Computed values

- tetragonal Sc5Ge2Bi in I4/mcm, No. 140: DFT-r2SCAN electrons per atom (filled shells, Bi 6s) 1.6, band centre from the Fermi level (filled shells, Bi 6s) -11.73 eV, electrons per atom (filled shells, Bi 6p) 4.0, band centre from the Fermi level (filled shells, Bi 6p) -3.32 eV
- tetragonal Ti4AgGa5 in P4/mmm, No. 123: DFT-r2SCAN electrons per atom (filled shells, Ti 3d) 3.0, band centre from the Fermi level (filled shells, Ti 3d) -1.52 eV, electrons per atom (filled shells, Ag 4d) 9.7, band centre from the Fermi level (filled shells, Ag 4d) -5.60 eV, electrons per atom (filled shells, Ga 4s) 1.1, band centre from the Fermi level (filled shells, Ga 4s) -7.02 eV